{"formula": "RuH₂(PF₃)₂* → RuH₂(PF₃)* + PF₃* on Al-terminated RuAl(100) with 7.4 preadsorbed Al atoms/nm²", "case": "in-plane cell area 1.07 nm²", "xc": "harmonic transition-state theory on rev-vdW-DF2", "remark": "this method missed its lab check on clean surfaces' barriers", "log10 k_fwd (s⁻¹) at 200 °C": 2.0, "log10 k_fwd (s⁻¹) at 300 °C": 4.0, "log10 k_fwd (s⁻¹) at 400 °C": 5.4, "log10(k_rev/s⁻¹) at 300 °C, per site at unit coverages": 4.6}
{"formula": "Cu_n cluster (n = 4) on Si₀.₅Ge₀.₅(100)-(2×1) precovered with one H per dimerized surface atom", "case": "lowest total energy among the structures sampled, no cluster-surface reaction", "xc": "r2SCAN+rVV10", "remark": "this method missed its lab check; rests on an intact structure that is metastable against reacting with the surface; the flat form isn't level", "energy per atom relative to the bulk metal [eV]": 1.40, "mean adsorption energy per atom relative to free atoms (positive = exothermic) [eV]": 2.74, "E_2 + E_2 − E_N (adsorbed clusters, N the total number of atoms) [eV]": 0.79}
{"formula": "Ti(Hf) substitutional point defect at the 180° domain wall with (100) wall plane in FE orthorhombic Pca2_1 Hf₀.₅Zr₀.₅O₂", "case": "with the tetragonal pattern reversed and the polar layers in register, cations ordered in planes that alternate along c, charge 0, defect at (0, 0, 0) of the non-polar parent's cell, one defect per 51 Å² of wall, wall moving with oxygen crossing the cation plane", "xc": "LDA on r2SCAN+rVV10 geometries", "remark": "not checked against measurements", "ΔE‡ for motion of the undefected domain wall, same area of wall [eV]": 0.138}
{"formula": "one Ti atom filling a single Ir vacancy 2.3 Å beneath the Al/Ir-terminated (110) facet of IrAl", "xc": "r2SCAN+rVV10 on rescaled rev-vdW-DF2 geometries", "remark": "the same calculation in rev-vdW-DF2 missed its lab check on pure metals", "E_f(Ti_Ir) with respect to solid Ti and Ir [eV]": 0.52, "energy of the impurity at this site relative to the same kind of site 4.4 Å deep (negative means more stable here) [eV]": -1.24}